Computed values

r2SCAN+U gives NiNb2O6 (nickel niobate) in P42/mnm a separation of the two highest valence bands in the VBM spin channel of 0.06 eV.

HSE06 predicts that Li4 Np1 O5 in I4/m has a calculated minimum direct energy gap of 4.14 eV.

r2SCAN gives Ge1 Pt12 Zn3 in P4/mmm an imaginary part of the interband dielectric function at 0.5 eV of 50, an imaginary part of the interband dielectric function at 0.75 eV of 41, an imaginary part of the interband dielectric function at 1 eV of 36, an imaginary part of the interband dielectric function at 1.25 eV of 32, an imaginary part of the interband dielectric function at 1.5 eV of 29 and an imaginary part of the interband dielectric function at 2 eV of 43.

r2SCAN predicts that Cu2Au2Ga in Cmc21 has an imaginary part of the interband dielectric function at 0.5 eV of 113, an imaginary part of the interband dielectric function at 0.75 eV of 68, an imaginary part of the interband dielectric function at 1 eV of 41, an imaginary part of the interband dielectric function at 1.25 eV of 29, an imaginary part of the interband dielectric function at 1.5 eV of 24 and an imaginary part of the interband dielectric function at 2 eV of 17.

r2SCAN+U predicts that BaBe2MnCl8 in R-3 has a me* in the ab plane of 7.3 m0 and an electron mass parallel to the c-axis of 8.6 m0.

r2SCAN predicts that Ge1 Li2 Pu1 Se4 in P2/m has a m*_DOS (electrons) of 11 m0, an effective conduction band density of states (300 K) of 9e+20 cm⁻³, a CB1–CB2 separation within the CBM spin channel of 0.00 eV, a mh of 0.88 m0, a mdh* of 3.1 m0 and a valence band effective density of states Nv at room temperature of 1.3e+20 cm⁻³.

r2SCAN+rVV10 shifted to the HSE06 gap predicts that Er1 K2 Tb1 Te4 in P2/m (remark: 4f levels left out) has a calculated absorption threshold measured from the band-gap energy of 0.97 eV, an optical absorption edge at 10 μm⁻¹ (direct transitions only) of 2.95 eV, a direct contribution to the absorption coefficient at 589 nm of 0.022 per μm and an ideal solar cell efficiency for a 0.5 μm thick absorber with direct absorption only of 4.8 %.

r2SCAN shifted to the HSE06 gap with spin–orbit coupling predicts that Al3 Lu1 O8 Pb2 in Pn-3m has a long-wavelength refractive index of 1.93, an ion-clamped dielectric constant of 3.73, a n at 589 nm of 1.98, an Abbe number Vd of 24, an optical absorption edge at 1 μm⁻¹ (direct transitions only) of 4.09 eV and a calculated absorption threshold measured from the band-gap energy of 0.54 eV.

r2SCAN+U predicts that CeTiF6 in Immm has a valence band effective density of states Nv at room temperature of 6.4e+20 cm⁻³ and a separation of the two highest valence bands in the VBM spin channel of 0.07 eV.

r2SCAN gives Ba2 P1 Pd6 Sn1 in R-3m a N(EF) including spin-orbit coupling of 0.41 per eV per atom.

r2SCAN predicts that Al3 Pd1 Y3 in C2/m has a mean Bader basin volume V_Bader of Y of 18.1 Å^3, a mean Bader basin volume V_Bader of Pd of 30.8 Å^3 and a mean Bader basin volume V_Bader of Al of 25.7 Å^3.

r2SCAN+rVV10 gives Br3 Cl6 Cs2 in C2/c an average QTAIM charge of Cs of 0.88 e, an average QTAIM charge of Br of 0.27 e and an average QTAIM charge of Cl of -0.43 e.

r2SCAN predicts that Ag1 As1 Pt5 in P4/mmm has a lightness (L*) of 85, a CIELAB a* of 0.00, a color parameter b* of 7 and a C* value in CIELAB color space of 7.

r2SCAN predicts that Ca3 Rh2 in R-3 has an unscreened Drude ħω_p of 2.03 eV, a smallest eigenvalue of the unscreened plasma frequency tensor of 1.91 eV, a lowest plasmon energy of 9.84 eV, a plasmonic quality factor −ε1/ε2 at 633 nm of 0.08, a fraction of incident sunlight absorbed by an opaque specimen of 46 % and a T_lum (film thickness 10 nm) of 33 %.

r2SCAN predicts that Al2 Au5 in C2/c has a C44 of 30.0 GPa, a C55 of 34.5 GPa, a C66 of 37.2 GPa, a C15 of 18.3 GPa, a C25 of -6.7 GPa and a C35 of 21.7 GPa.

HSE06 gives BaGeO3 in P-62m a calculated band gap Eg of 5.02 eV.